## Cs$_3$CoFeWN$_4$ (P-1)
r2SCAN results
density ρ: 5.23 g/cc
energy relative to competing phases: 121 meV atom⁻¹
cohesive energy (E$_{coh}$): 4.17 eV/atom